First-principles data

Crystal; Space group; System; Method; Remark; Result
3C-SiC; F-43m, no. 216; As_C, q = +1, defect density 1×10²⁰ cm⁻³, without phonon-carrier scattering; HSE06 (partly with r2SCAN force constants) + T-matrix and Boltzmann transport; "the same calculation in r2SCAN missed its lab check on dopants that give free carriers; the defect's scattering is probably a little low"; "average phonon-defect scattering rate at 2 THz 0.46 ns⁻¹; average phonon-defect scattering rate at 3 THz 3.6 ns⁻¹; average phonon-defect scattering rate at 4 THz 25 ns⁻¹; average phonon-defect scattering rate at 6 THz 300 ns⁻¹; average phonon-defect scattering rate at 8 THz 100 ns⁻¹; average phonon-defect scattering rate at 12 THz 86 ns⁻¹"
rock-salt MgO; -; C_O, defect charge +4, off-center C resembling an interstitial next to a vacancy, scattering by free carriers excluded, 1e20 defects per cm³; r2SCAN + T-matrix and Boltzmann transport; "this method missed its lab check on dopants that give free carriers; the defect's scattering is probably a little low"; "average phonon-defect scattering rate at 2 THz 12 ns⁻¹; average phonon-defect scattering rate at 3 THz 52 ns⁻¹; average phonon-defect scattering rate at 4 THz 160 ns⁻¹; average phonon-defect scattering rate at 6 THz 250 ns⁻¹; average phonon-defect scattering rate at 8 THz 320 ns⁻¹; average phonon-defect scattering rate at 12 THz 330 ns⁻¹"
cubic BAs; F-43m, no. 216; F_As, 1×10²⁰ cm⁻³ neutral defects, F displaced from the lattice site after relaxation; PBEsol (partly with r2SCAN force constants) + T-matrix and Boltzmann transport; "the same calculation in r2SCAN missed its lab check; from a small supercell, whose images affect the defect strongly"; "average phonon-defect scattering rate at 1.5 THz 1.6 ns⁻¹; average phonon-defect scattering rate at 2 THz 6.1 ns⁻¹; average phonon-defect scattering rate at 3 THz 87 ns⁻¹; average phonon-defect scattering rate at 4 THz 110 ns⁻¹; average phonon-defect scattering rate at 6 THz 96 ns⁻¹; average phonon-defect scattering rate at 8 THz 82 ns⁻¹"
zinc-blende GaAs; -; P_Ga, q = +1, S = 1/2, n_def = 1 × 10²⁰ cm⁻³, no scattering by free electrons or holes; PBEsol (partly with r2SCAN force constants) + T-matrix and Boltzmann transport; "the same calculation in r2SCAN missed its lab check on dopants that give free carriers; the defect's scattering is probably a little low; leaves out scattering by the defect's spin or reorientation; from a small supercell, whose images affect the defect strongly"; "average phonon-defect scattering rate at 0.5 THz 0.20 ns⁻¹; average phonon-defect scattering rate at 1 THz 5.2 ns⁻¹; average phonon-defect scattering rate at 1.5 THz 69 ns⁻¹; average phonon-defect scattering rate at 2 THz 57 ns⁻¹; average phonon-defect scattering rate at 3 THz 36 ns⁻¹; average phonon-defect scattering rate at 4 THz 26 ns⁻¹"
zinc-blende GaP; -; As_Ga, q = +2, defect density 1×10²⁰ cm⁻³, without phonon-carrier scattering; PBEsol (partly with r2SCAN force constants) + T-matrix and Boltzmann transport; "the same calculation in r2SCAN missed its lab check on dopants that give free carriers; the defect's scattering is probably a little low"; "average phonon-defect scattering rate at 0.5 THz 0.0017 ns⁻¹; average phonon-defect scattering rate at 1 THz 0.031 ns⁻¹; average phonon-defect scattering rate at 1.5 THz 0.17 ns⁻¹; average phonon-defect scattering rate at 2 THz 1.7 ns⁻¹; average phonon-defect scattering rate at 3 THz 39 ns⁻¹"
corundum (Al2O3); -; Nb_Al, q = +2, defect density 1×10²⁰ cm⁻³, without phonon-carrier scattering; r2SCAN + T-matrix and Boltzmann transport; "this method missed its lab check on dopants that give free carriers; the defect's scattering is probably a little low"; "average phonon-defect scattering rate at 2 THz 1.3 ns⁻¹; average phonon-defect scattering rate at 3 THz 13 ns⁻¹; average phonon-defect scattering rate at 4 THz 220 ns⁻¹; average phonon-defect scattering rate at 6 THz 130 ns⁻¹; average phonon-defect scattering rate at 8 THz 140 ns⁻¹; average phonon-defect scattering rate at 12 THz 180 ns⁻¹"
w-AlN; -; nitrogen monovacancy (V_N), q = +1, defect density 1×10²⁰ cm⁻³, without phonon-carrier scattering; PBEsol (partly with r2SCAN force constants) + T-matrix and Boltzmann transport; "the same calculation in r2SCAN missed its lab check on dopants that give free carriers; the defect's scattering is probably a little low; a lower structure may have been missed; this charge state may not be the stable one"; "average phonon-defect scattering rate at 2 THz 0.43 ns⁻¹; average phonon-defect scattering rate at 3 THz 2.5 ns⁻¹; average phonon-defect scattering rate at 4 THz 13 ns⁻¹; average phonon-defect scattering rate at 6 THz 120 ns⁻¹; average phonon-defect scattering rate at 8 THz 99 ns⁻¹; average phonon-defect scattering rate at 12 THz 95 ns⁻¹"
β-Ga2O3; -; As_Ga, octahedral Ga site, +2 charge state, free-carrier scattering neglected, defect concentration 1×10²⁰ cm⁻³; PBEsol (partly with r2SCAN force constants) + T-matrix and Boltzmann transport; "the same calculation in r2SCAN missed its lab check on dopants that give free carriers; the defect's scattering is probably a little low"; "average phonon-defect scattering rate at 1.5 THz 0.82 ns⁻¹; average phonon-defect scattering rate at 2 THz 4.9 ns⁻¹; average phonon-defect scattering rate at 3 THz 18 ns⁻¹; average phonon-defect scattering rate at 4 THz 45 ns⁻¹; average phonon-defect scattering rate at 6 THz 62 ns⁻¹"
cubic BN; -; Li_i, q = +1, defect density 1×10²⁰ cm⁻³, without phonon-carrier scattering; PBEsol (partly with r2SCAN force constants) + T-matrix and Boltzmann transport; "the same calculation in r2SCAN missed its lab check on dopants that give free carriers; the defect's scattering is probably a little low"; "average phonon-defect scattering rate at 3 THz 0.034 ns⁻¹; average phonon-defect scattering rate at 4 THz 0.11 ns⁻¹; average phonon-defect scattering rate at 6 THz 0.59 ns⁻¹; average phonon-defect scattering rate at 8 THz 2.0 ns⁻¹; average phonon-defect scattering rate at 12 THz 12 ns⁻¹; average phonon-defect scattering rate at 16 THz 49 ns⁻¹"
baddeleyite-type HfO2; -; Sn_Hf, q = -2, defect density 1×10²⁰ cm⁻³, without phonon-carrier scattering; r2SCAN + T-matrix and Boltzmann transport; "this method missed its lab check on dopants that give free carriers; the defect's scattering is probably a little low; the host's anharmonic force constants fit less well than usual"; "average phonon-defect scattering rate at 1.5 THz 5.6 ns⁻¹; average phonon-defect scattering rate at 2 THz 18 ns⁻¹; average phonon-defect scattering rate at 3 THz 50 ns⁻¹; average phonon-defect scattering rate at 4 THz 62 ns⁻¹; average phonon-defect scattering rate at 6 THz 80 ns⁻¹; average phonon-defect scattering rate at 8 THz 130 ns⁻¹"
zinc-blende GeSi; -; Nb_Ge, ordered structure, charge state +1, off-center Nb, free-carrier scattering neglected, defect concentration 1 × 10²⁰ cm⁻³; HSE06 (partly with r2SCAN force constants) + T-matrix and Boltzmann transport; "the same calculation in r2SCAN missed its lab check on dopants that give free carriers; from a small supercell, whose images affect the defect strongly; the real, disordered material conducts heat much less well"; "average phonon-defect scattering rate at 0.5 THz 0.033 ns⁻¹; average phonon-defect scattering rate at 1 THz 0.58 ns⁻¹; average phonon-defect scattering rate at 1.5 THz 3.8 ns⁻¹; average phonon-defect scattering rate at 2 THz 21 ns⁻¹; average phonon-defect scattering rate at 3 THz 91 ns⁻¹; average phonon-defect scattering rate at 4 THz 74 ns⁻¹"
zincite (ZnO); -; Sn_Zn, q = +2, defect density 1×10²⁰ cm⁻³, without phonon-carrier scattering; HSE06 (partly with r2SCAN force constants) + T-matrix and Boltzmann transport; "the same calculation in r2SCAN missed its lab check on dopants that give free carriers; the defect's scattering is probably a little low; the change in the bonds probably reaches beyond the atoms calculated; the longest shear waves are probably too slow"; "average phonon-defect scattering rate at 0.5 THz 0.033 ns⁻¹; average phonon-defect scattering rate at 1 THz 0.50 ns⁻¹"
zinc-blende InP; F-43m, no. 216; O_P, charge-neutral paramagnetic centers with 1 unpaired electron, N_def = 1×10^20 cm^-3; r2SCAN + T-matrix and Boltzmann transport; "this method missed its lab check; leaves out scattering by the defect's spin or reorientation"; "average phonon-defect scattering rate at 0.5 THz 0.016 ns⁻¹; average phonon-defect scattering rate at 1 THz 0.45 ns⁻¹; average phonon-defect scattering rate at 1.5 THz 4.1 ns⁻¹; average phonon-defect scattering rate at 2 THz 26 ns⁻¹; average phonon-defect scattering rate at 3 THz 11 ns⁻¹"
bixbyite indium oxide; -; Er-for-In substitution, C2-symmetric In site, neutral, 1e20 defects/cm³; r2SCAN + T-matrix and Boltzmann transport; this method missed its lab check; "average phonon-defect scattering rate at 0.5 THz 0.0052 ns⁻¹; average phonon-defect scattering rate at 1 THz 0.095 ns⁻¹; average phonon-defect scattering rate at 1.5 THz 0.62 ns⁻¹; average phonon-defect scattering rate at 2 THz 2.9 ns⁻¹; average phonon-defect scattering rate at 3 THz 20 ns⁻¹; average phonon-defect scattering rate at 4 THz 23 ns⁻¹"
rhombohedral GaInZnO4; R3m, no. 160; oxygen monovacancy (V_O), 1×10^20 uncharged defects per cm³ at oxygen positions with 3 Ga and 1 Zn in the first shell, ordered lattice; r2SCAN + T-matrix and Boltzmann transport; "this method missed its lab check; the real, disordered material conducts heat much less well; a lower structure may have been missed; this charge state may not be the stable one"; "average phonon-defect scattering rate at 0.5 THz 0.018 ns⁻¹; average phonon-defect scattering rate at 1 THz 0.26 ns⁻¹; average phonon-defect scattering rate at 1.5 THz 1.4 ns⁻¹; average phonon-defect scattering rate at 2 THz 6.0 ns⁻¹; average phonon-defect scattering rate at 3 THz 49 ns⁻¹; average phonon-defect scattering rate at 4 THz 30 ns⁻¹"
C; Fd-3m; F on C's site, neutral, 1 unpaired electron, 1e20 defects/cm³; HSE06 (partly with r2SCAN force constants) + T-matrix and Boltzmann transport; "the same calculation in r2SCAN missed its lab check; leaves out scattering by the defect's spin or reorientation; from a small supercell, whose images affect the defect strongly"; "average phonon-defect scattering rate at 4 THz 0.53 ns⁻¹; average phonon-defect scattering rate at 6 THz 3.7 ns⁻¹; average phonon-defect scattering rate at 8 THz 34 ns⁻¹; average phonon-defect scattering rate at 12 THz 160 ns⁻¹; average phonon-defect scattering rate at 16 THz 130 ns⁻¹; average phonon-defect scattering rate at 24 THz 120 ns⁻¹"
wurtzite GaN; P63mc; Si on Ga's site, charge +1, no free-carrier scattering, 1e20 defects/cm³; PBEsol (partly with r2SCAN force constants) + T-matrix and Boltzmann transport; "the same calculation in r2SCAN missed its lab check on dopants that give free carriers; the defect's scattering is probably a little low"; "average phonon-defect scattering rate at 1 THz 0.027 ns⁻¹; average phonon-defect scattering rate at 1.5 THz 0.14 ns⁻¹; average phonon-defect scattering rate at 2 THz 0.45 ns⁻¹; average phonon-defect scattering rate at 3 THz 2.4 ns⁻¹; average phonon-defect scattering rate at 4 THz 9.4 ns⁻¹; average phonon-defect scattering rate at 6 THz 51 ns⁻¹"
rutile SnO2; -; vanadium substituting for tin, q = +1, defect density 1×10²⁰ cm⁻³, without phonon-carrier scattering; HSE06 (partly with r2SCAN force constants) + T-matrix and Boltzmann transport; "the same calculation in r2SCAN missed its lab check on dopants that give free carriers; the defect's scattering is probably a little low; the change in the bonds probably reaches beyond the atoms calculated; rough, as an atom is too loosely held to be harmonic"; "average phonon-defect scattering rate at 1.5 THz 1.6 ns⁻¹; average phonon-defect scattering rate at 2 THz 4.7 ns⁻¹; average phonon-defect scattering rate at 3 THz 42 ns⁻¹; average phonon-defect scattering rate at 4 THz 67 ns⁻¹; average phonon-defect scattering rate at 6 THz 56 ns⁻¹; average phonon-defect scattering rate at 8 THz 110 ns⁻¹"
c-BP; -; In_B, neutral, defect concentration 1 × 10²⁰ cm⁻³; PBEsol (partly with r2SCAN force constants) + T-matrix and Boltzmann transport; "the same calculation in r2SCAN missed its lab check; from a small supercell, whose images affect the defect strongly"; "average phonon-defect scattering rate at 1.5 THz 0.74 ns⁻¹; average phonon-defect scattering rate at 2 THz 3.8 ns⁻¹; average phonon-defect scattering rate at 3 THz 390 ns⁻¹; average phonon-defect scattering rate at 4 THz 100 ns⁻¹; average phonon-defect scattering rate at 6 THz 67 ns⁻¹; average phonon-defect scattering rate at 8 THz 110 ns⁻¹"
zinc-blende InAs; F-43m, no. 216; C_In, q = +1, defect density 1×10²⁰ cm⁻³, without phonon-carrier scattering; HSE06 (partly with r2SCAN force constants) + T-matrix and Boltzmann transport; "the same calculation in r2SCAN missed its lab check on dopants that give free carriers; the defect's scattering is probably a little low; from a small supercell, whose images affect the defect strongly"; "average phonon-defect scattering rate at 0.5 THz 0.089 ns⁻¹; average phonon-defect scattering rate at 1 THz 2.7 ns⁻¹; average phonon-defect scattering rate at 1.5 THz 31 ns⁻¹; average phonon-defect scattering rate at 2 THz 67 ns⁻¹"
diamond-cubic Ge; -; Na_i, q = +1, defect density 1×10²⁰ cm⁻³, without phonon-carrier scattering; HSE06 (partly with r2SCAN force constants) + T-matrix and Boltzmann transport; the same calculation in r2SCAN missed its lab check on dopants that give free carriers; "average phonon-defect scattering rate at 0.5 THz 0.0062 ns⁻¹; average phonon-defect scattering rate at 1 THz 0.12 ns⁻¹; average phonon-defect scattering rate at 1.5 THz 0.89 ns⁻¹; average phonon-defect scattering rate at 2 THz 13 ns⁻¹; average phonon-defect scattering rate at 3 THz 65 ns⁻¹; average phonon-defect scattering rate at 4 THz 49 ns⁻¹"
diamond cubic Si; -; Sb_Si, q = +1, defect density 1×10²⁰ cm⁻³, without phonon-carrier scattering; PBEsol (partly with r2SCAN force constants) + T-matrix and Boltzmann transport; the same calculation in r2SCAN missed its lab check on dopants that give free carriers; "average phonon-defect scattering rate at 1 THz 0.47 ns⁻¹; average phonon-defect scattering rate at 1.5 THz 3.9 ns⁻¹; average phonon-defect scattering rate at 2 THz 36 ns⁻¹; average phonon-defect scattering rate at 3 THz 100 ns⁻¹; average phonon-defect scattering rate at 4 THz 55 ns⁻¹; average phonon-defect scattering rate at 6 THz 58 ns⁻¹"